First-principles data

Compound & Space group & Theory & Result \\
\hline
ordered Mg$_{0.5}$Zn$_{0.5}$O & I4$_{1}$/amd, No. 141 & r²SCAN & mass per unit volume 5.309 g/cm³; mean nearest-neighbour distance 2.096 Å; lattice constant a 4.228 Å; lattice constant c 8.517 Å; average nearest-neighbor distance at the 6-coordinate Mg site 2.106 Å \\
ordered GeSe$_{0.5}$Te$_{0.5}$ & Cm, No. 8 & r²SCAN+rVV10 & mass per unit volume 5.605 g/cm³; mean nearest-neighbour distance 2.597 Å; lattice constant a 11.42 Å; b-axis length 3.998 Å; lattice constant c 4.568 Å; conventional unit-cell parameter β 91.88 deg \\
Li5RuO4 & C2/m & r²SCAN & mass per unit volume 3.325 g/cm³; mean nearest-neighbour distance 1.954 Å; lattice constant a 4.689 Å; b-axis length 9.343 Å; lattice constant c 4.696 Å; conventional unit-cell parameter β 104.1 deg \\
Ti$_{4}$Ge$_{3}$O & Cmmm, No. 65 & r²SCAN & mass per unit volume 5.690 g/cm³; mean nearest-neighbour distance 2.303 Å; lattice constant a 7.386 Å; b-axis length 10.38 Å; lattice constant c 3.237 Å; average nearest-neighbor distance at the 6-coordinate Ge site 2.634 Å \\
Sc$_{4}$Pd$_{3}$ & R$\bar{3}$m, No. 166 & r²SCAN & mass per unit volume 6.003 g/cm³; mean nearest-neighbour distance 2.802 Å; lattice constant a 4.615 Å; lattice constant c 22.45 Å; average nearest-neighbor distance at the 8-coordinate Pd site 2.830 Å \\
MgAgHg$_{2}$Te$_{4}$ & Ama2, No. 40 & r²SCAN & mass per unit volume 6.390 g/cm³; mean nearest-neighbour distance 2.782 Å; lattice constant a 9.088 Å; b-axis length 9.140 Å; lattice constant c 13.06 Å; average nearest-neighbor distance at the 4-coordinate Hg site 2.830 Å \\
MgP4O8 & P-1 & HSE06 & mass per unit volume 2.653 g/cm³; mean nearest-neighbour distance 1.644 Å; lattice constant a 5.724 Å; b-axis length 5.787 Å; lattice constant c 6.234 Å; average nearest-neighbor distance at the 6-coordinate P site 2.177 Å \\
Co$_{2}$RuPd & P2$_{1}$/m, No. 11 & PBEsol & mass per unit volume 10.94 g/cm³; mean nearest-neighbour distance 2.486 Å; lattice constant a 4.511 Å; b-axis length 2.610 Å; lattice constant c 8.542 Å; conventional unit-cell parameter β 100.8 deg \\
GdAgS$_{2}$ & I4$_{1}$md, No. 109 & PBEsol & mass per unit volume 6.371 g/cm³; mean nearest-neighbour distance 2.661 Å; lattice constant a 5.383 Å; lattice constant c 11.85 Å; average nearest-neighbor distance at the 6-coordinate Gd site 2.716 Å \\
CuIn$_{4}$GaO$_{8}$ & F$\bar{4}$3m, No. 216 & r²SCAN & mass per unit volume 6.683 g/cm³; mean nearest-neighbour distance 2.046 Å; lattice constant a 8.947 Å; average nearest-neighbor distance at the 4-coordinate Ga site 1.951 Å \\
Fe$_{3}$Co$_{4}$Si & I4/mmm, No. 139 & PBEsol & mass per unit volume 8.315 g/cm³; mean nearest-neighbour distance 2.397 Å; lattice constant a 3.894 Å; lattice constant c 11.36 Å; average nearest-neighbor distance at the 8-coordinate Fe site 2.418 Å \\
W$_{4}$Se$_{5}$O$_{3}$ & Cm, No. 8 & r²SCAN+D3(BJ) & mass per unit volume 9.371 g/cm³; mean nearest-neighbour distance 2.240 Å; lattice constant a 25.62 Å; b-axis length 3.109 Å; lattice constant c 5.285 Å; conventional unit-cell parameter β 97.24 deg \\